DFT results

AMSET without the carriers' screening of phonons (r2SCAN's bands fitted to HSE06's, with spin-orbit coupling) run on Cu₂GeS₂Se₂Zn (C2) finished: n-type carrier mobility at 600 K computed with AMSET = 245 cm²/(V s), n-type PF_max at 600 K calculated with AMSET = 11.7 μW/(cm K²), n-type Seebeck coefficient S (10¹⁹ cm⁻³, 600 K, AMSET) = -196 uV/K, maximum figure of merit zT under electron doping at 600 K using an assumed lattice thermal conductivity = 0.41, μe (AMSET, 600 K, second-best axis) = 249 cm²/(V s), 1/τ_POP (electrons, pure crystal, 600 K) = 32.8 per ps
AMSET without the carriers' screening of phonons (r2SCAN's bands fitted to HSE06's, with spin-orbit coupling) run on Au₃Lu₃Sb₄ (I4̄3d) finished: n-type carrier mobility at 600 K computed with AMSET = 151 cm²/(V s), n-type PF_max at 600 K calculated with AMSET = 73.7 μW/(cm K²), n-type Seebeck coefficient S (10¹⁹ cm⁻³, 600 K, AMSET) = -381 uV/K, maximum figure of merit zT under electron doping at 600 K using an assumed lattice thermal conductivity = 1.92, μe (AMSET, 600 K, second-best axis) = 151 cm²/(V s), 1/τ_POP (electrons, pure crystal, 600 K) = 35.6 per ps